DFT results

With HSE06 on r2SCAN geometries, we obtain for an O atom (bonded to 1 In and 2 Ga; 2.97 Å from the defect) at an O vacancy (charge 0; the missing O was bonded to 1 In and 1 Ga; nearest metals In at 1.6 Å, Ga at 1.6 Å, In at 3.2 Å, Zn at 3.6 Å and Ga at 3.8 Å) in amorphous InGaZnO4 of low density (4.75 g/cm³) (remark: such values missed their lab check; a learned potential made the glass) a ¹⁷O quadrupole coupling constant (C_Q) of 6.51 MHz.